Calculated properties

- CoLuC2(100) surface (Amm2), spin-unpolarized: r²SCAN surface energy 2.10 J/m2
- Ga2Th2KGe2N2 (P-3m1): r2SCAN+rVV10 (remark: the magnetic order is undecided) magnetic moment 0.06 μB/atom
- CaPoO3 (R-3): PBE0 volume 15.6 Å³/atom
- ordered TiSe1.5S1.5 (Pm): HSE06 calculated band gap 0.90 eV
- HfTi2N3 (C2/c), (101) surface: r²SCAN surface energy 1.52 J/m2
- MoErO4Cl (C2/m): r2SCAN+rVV10 shear modulus 22 GPa, Young's modulus 61 GPa
- AlZn(0001) surface (R-3m): the study of adsorption in HSE06 (starting from r2SCAN's structures) adsorption energy of Cl by HSE06 -0.66 eV
- Ga4InHg4KSe6S6 (P1): DD-r2SCANH with spin-orbit coupling calculated band gap 2.26 eV
- Al2ScBO6 (Pnma): r²SCAN bulk modulus 213 GPa
- AgBiO2 (R-3m), (01-12) surface: r2SCAN+rVV10 surface energy 0.08 J/m2
- TlCu31O48 (R3): r2SCAN+U shear modulus 92 GPa, Young's modulus 238 GPa
- Cu3B7O12 (F-43c), element: Cu, temperature: 600, vacancies: 4: PET-MAD corrected by r2SCAN+U, by classical dynamics (remark: an upper limit) log10 of Cu's tracer diffusion coefficient (or its upper limit) at 600 K with 4% of its sites empty, in dynamics under a potential corrected by DFT -7.28 cm²/s, log10 of Cu's ionic conductivity (or its upper limit) at 600 K with 4% of its sites empty, in dynamics under a potential corrected by DFT -2.70 S/cm